Simulation summary

Tl2Sb2TeSe2S (space group P-1)
functional: vdW-DF-cx
ρ_calc: 6.83 g/cc

BeNiSi (space group Pnma)
functional: r2SCAN
ρ_calc: 5.24 g/cc
energy relative to the most stable decomposition products: 115 meV/atom
E_coh per atom: 4.66 eV per atom
D(EF): 0.14 per eV per atom

GaAgSc (space group P6_3/mmc)
functional: r²SCAN+rVV10
ρ_calc: 6.79 g/cc
E_coh per atom: 3.92 eV per atom
D(EF): 0.573 per eV per atom

TiHfTlKTe4 (space group P2/m)
functional: r2SCAN
ρ_calc: 6.53 g/cc
energy relative to the most stable decomposition products: 34 meV/atom
E_coh per atom: 3.77 eV per atom
D(EF): 0.31 per eV per atom

Mo3Mn (space group Fm-3m)
functional: r2SCAN
ρ_calc: 9.47 g/cc
energy relative to the most stable decomposition products: 127 meV/atom
E_coh per atom: 4.90 eV per atom
D(EF): 0.89 per eV per atom

Mo4Si (space group Cmmm)
functional: r2SCAN
ρ_calc: 9.15 g/cc
energy relative to the most stable decomposition products: 124 meV/atom
E_coh per atom: 5.58 eV per atom
D(EF): 0.52 per eV per atom

Cu2RhSc (space group P3)
functional: r2SCAN
ρ_calc: 8.11 g/cc
energy relative to the most stable decomposition products: 29 meV/atom
E_coh per atom: 4.82 eV per atom
D(EF): 0.28 per eV per atom

Sn2AgHf (space group I4/mmm)
functional: r2SCAN
ρ_calc: 10.21 g/cc
energy relative to the most stable decomposition products: 192 meV/atom
E_coh per atom: 3.94 eV per atom
D(EF): 0.41 per eV per atom

ZrAl2NiN4 (space group P3m1)
functional: r2SCAN
ρ_calc: 5.08 g/cc
energy relative to the most stable decomposition products: 81 meV/atom
E_coh per atom: 5.85 eV per atom
D(EF): 0.06 per eV per atom

Fe3SrRbO6 (space group P2_1)
functional: r²SCAN+U
ρ_calc: 3.62 g/cc
energy relative to the most stable decomposition products: 51 meV/atom

Cu3BiO4 (space group P2_1/c)
functional: r²SCAN+rVV10
ρ_calc: 7.62 g/cc
energy relative to the most stable decomposition products: 93 meV/atom
E_coh per atom: 4.13 eV per atom

PtSiSb2 (space group P2_1/c)
functional: r2SCAN
ρ_calc: 8.34 g/cc
energy relative to the most stable decomposition products: 49 meV/atom
E_coh per atom: 4.21 eV per atom
D(EF): 0.00 per eV per atom

Al3B (space group Cmcm)
functional: r2SCAN
ρ_calc: 2.81 g/cc
energy relative to the most stable decomposition products: 158 meV/atom
E_coh per atom: 4.11 eV per atom
D(EF): 0.34 per eV per atom

Co2LaAs3 (space group Amm2)
functional: r²SCAN+rVV10
ρ_calc: 7.52 g/cc
energy relative to the most stable decomposition products: 126 meV/atom
E_coh per atom: 4.54 eV per atom
D(EF): 0.39 per eV per atom

Tc6Ti2Mn3Cu3Ca2O24 (space group R-3)
functional: r²SCAN+U
ρ_calc: 5.83 g/cc
energy relative to the most stable decomposition products: 36 meV/atom

S6O18 (space group P-1)
functional: r²SCAN+D4
ρ_calc: 2.44 g/cc
energy relative to the most stable decomposition products: 19 meV/atom
experiment: S6O18 (phase not stated): density = 2.285 g/cm³ (195 K)